Simulation summary

GdAlO2 [R-3m] by r²SCAN → ΔE_f -2.80 eV/atom
SnMoO3 [R3m] by r2SCAN+rVV10 → ΔE_f -1.71 eV/atom